Computed values

1. PdTeSe (P3m1): LDA (VWN) density of states within about 0.2 eV of the Fermi level 0.482 states/eV per atom
2. CoNi2Si6 (I4/mmm), +1% uniaxial strain parallel to [100]: DFT-PBEsol density of states within about 0.2 eV of the Fermi level 0.172 states/eV per atom
3. CaZn4Cu (Cmmm), +1.5% biaxial strain in the (001) plane, other dimensions held: DFT-PBEsol density of states within about 0.2 eV of the Fermi level 0.437 states/eV per atom, mean in-plane stress, positive in tension 2.426 GPa
4. SnAs (Fm-3m), fixed SnSb cell: DFT-PBEsol density of states within about 0.2 eV of the Fermi level 0.445 states/eV per atom, mean Fermi velocity 11.77 10⁵ m/s